Computed values

zinc-blende GaAs (space group F-43m), S–O defect pair (S_As–O_As), charge +1, spin 1/2, about Cs symmetry, nucleus: As with 4 Ga at 2.44 to 2.48 Å, 2.48 Å from the atom with the most spin, mean of 2 alike | DD-PBE0 on HSE06 geometries (remark: this charge is never the stable one; the isotropic part lacks core polarization) | A_iso(⁷⁵As) 105 MHz | ⁷⁵As anisotropic hyperfine constant b (A∥ = a + 2b) 27.8 MHz